DFT results

Calculations on an O atom (neighbours Ga at 1.87 Å (which has 4 O), Ga at 1.95 Å (5 O), Ga at 2.00 Å (4 O); 1.79 Å from the defect) at an O vacancy with one H 2.9 Å away (charge 0; as H on metal; the missing O was bonded to 3 Ga; the metals nearest to the vacant site are Ga at 1.7 Å, Ga at 1.8 Å, Ga at 2.2 Å, Ga at 3.4 Å and Ga at 3.4 Å) in amorphous Ga-Zn oxide (Ga:Zn = 5:1) with r²SCAN (remark: not checked against measurements; a learned potential made the glass; this form is never the stable one in HSE06) yield an A<sub>iso</sub>(¹⁷O) of -70.0 MHz, a ¹⁷O hyperfine coupling A<sub>xx</sub> (smallest-magnitude principal value) of -56.3 MHz, an intermediate-magnitude principal component of the oxygen-17 hyperfine interaction of -57.1 MHz and an oxygen-17 principal hyperfine parameter A of largest magnitude of -96.6 MHz.
Calculations on an O atom (neighbours Ga at 1.88 Å (which has 4 O), Ga at 1.92 Å (4 O), In at 2.23 Å (4 O); 2.97 Å from the defect) at an O vacancy holding one H (charge 0; as H on metal; the missing O was bonded to 1 In and 2 Ga; nearest metals Ga at 1.7 Å, Ga at 1.7 Å, Zn at 2.9 Å, In at 3.4 Å and Zn at 3.5 Å) in a-InGaZnO<sub>4</sub> (cooling rate 270 K/ps) with HSE06 on r²SCAN geometries (remark: not checked against measurements; a learned potential made the glass; this form is never the stable one in HSE06) yield an A<sub>iso</sub>(¹⁷O) of -56.9 MHz, a ¹⁷O hyperfine coupling A<sub>xx</sub> (smallest-magnitude principal value) of -46.3 MHz, an intermediate-magnitude principal component of the oxygen-17 hyperfine interaction of -46.4 MHz and an oxygen-17 principal hyperfine parameter A of largest magnitude of -78.2 MHz.